DFT results

At the HSE06 level, the (110) surface of CaMgYZn (F-43m) (7.8 Å film) shows a work function of 3.4 eV.
At the PBEsol level, a Cl1 Ni1 O3 Sr2(1 0 0) slab (P4/nmm, #129) (7.6 Å slab) shows a density of states within about 0.2 eV of the Fermi level of 0.291 states/eV per atom, a spin polarisation near the Fermi level of 19.19 % and a largest spin moment on one atom of 0.792 μB.
At the HSE06 level, a Hg3 Se2 Te1(0 1 0) slab (Cc, #9) (13.3 Å slab) shows a computed band gap of 0.9 eV.
According to r2SCAN+rVV10, Te at the vanadium position in mcbirneyite (Cu<sub>3</sub>V<sub>2</sub>O<sub>8</sub>) (sublattice concentration 1/4) has a net spin moment of the cell of 5 μB and a largest spin moment on one atom of 0.659 μB.
According to PBEsol, Ir4 Mn1 Ru1 (P2/m, #10) has a mean distance from Ir to its 12 nearest neighbours of 2.684 Å and a mean distance from Ru to its 12 nearest neighbours of 2.653 Å.
According to PBEsol, an Ag2 F5 H2(1 0 0) slab (Immm, #71) (5.3 Å slab) has a computed band gap of 0.0 eV.
According to PBEsol, Ag1 B1 C4 N4 (P-43m, #215) has a mean electron mass of 2.76 m_e.
According to PET-OMat-S (machine-learned potential), Al4 Ga3 In3 P6 Sb4 (Cm, #8) has an energy of formation of -0.2 eV/atom.